Simulation summary

At the scalar-relativistic r2SCAN level, a pair of neutral Sr and Cd atoms in vacuum (lowest electronic state found, positive if the Cd end is positive) shows a dipole moment (0.7 Å apart) of -5.66 D, a dipole moment (0.8 Å apart) of -5.35 D, a dipole moment (0.9 Å apart) of -5.58 D, a dipole moment (1 Å apart) of -6.09 D, a dipole moment (1.1 Å apart) of -6.65 D and a dipole moment (1.2 Å apart) of -7.14 D.

At the ωB97M-V without VV10//ωB97X-D3(BJ) level, gaseous AlCl2(OSiMe3) (name: dichloro(trimethylsiloxo)aluminium) shows a dipole moment of 1.77 D.